Computed values

Si: silicon with 2 Si and 1 Sn added, structure a6ded5 by PBEsol => energy from the start -0.30 eV